Computed values

DFT (r2SCAN) predicts that Ag12Al3In (No. 123) has an average Bader charge of Ag of -0.29 e, an average Bader charge of In of 0.44 e and an average Bader charge of Al of 1.01 e.
r2SCAN+U predicts that Cu3F6KO8P3 (No. 15) has an average Bader charge of K of 0.92 e, an average Bader charge of Cu of 1.40 e, an average Bader charge of P of 3.90 e, an average Bader charge of O of -1.49 e and an average Bader charge of F of -0.81 e.
DFT (r2SCAN) gives Pt5AuZn2 (Pbam) an average Bader charge of Pt of -0.28 e, an average Bader charge of Au of -0.19 e and an average Bader charge of Zn of 0.80 e.
r2SCAN+rVV10 gives Rb2PbI2Br2 (I4/mmm) an average Bader charge of Rb of 0.87 e, an average Bader charge of Pb of 1.11 e, an average Bader charge of I of -0.72 e and an average Bader charge of Br of -0.70 e.
DFT (r2SCAN) gives Mn2Fe2Ni2GaAl (P-4m2) an average Bader charge of Mn of 0.46 e, an average Bader charge of Fe of -0.46 e, an average Bader charge of Ni of -0.86 e, an average Bader charge of Ga of 0.05 e and an average Bader charge of Al of 1.68 e.
r2SCAN+rVV10 gives CLa4STe2 (No. 10) an average Bader charge of La of 1.56 e, an average Bader charge of C of -2.11 e, an average Bader charge of Te of -1.30 e and an average Bader charge of S of -1.53 e.
r2SCAN+rVV10 gives Br4Pa (No. 141) an average Bader charge of Pa of 2.34 e and an average Bader charge of Br of -0.58 e.
DFT (r2SCAN) gives Hf6Ir5Mn (No. 71) an average Bader charge of Hf of 1.70 e, an average Bader charge of Mn of -0.57 e and an average Bader charge of Ir of -1.92 e.
DFT (r2SCAN) predicts that MnTi3S6 (P-31c) has an average Bader charge of Mn of 1.27 e, an average Bader charge of Ti of 1.77 e and an average Bader charge of S of -1.09 e.
DFT (r2SCAN) predicts that La2Ni5Si3 (No. 72) has an average Bader charge of La of 1.52 e, an average Bader charge of Ni of -0.56 e and an average Bader charge of Si of -0.08 e.
DFT (r2SCAN) predicts that AsGeLaNi2 (No. 129) has an average Bader charge of La of 1.54 e, an average Bader charge of Ni of -0.26 e, an average Bader charge of Ge of -0.23 e and an average Bader charge of As of -0.79 e.
DFT (r2SCAN) gives Ga2Pt8Sn (No. 12) an average Bader charge of Pt of -0.39 e, an average Bader charge of Ga of 0.97 e and an average Bader charge of Sn of 1.16 e.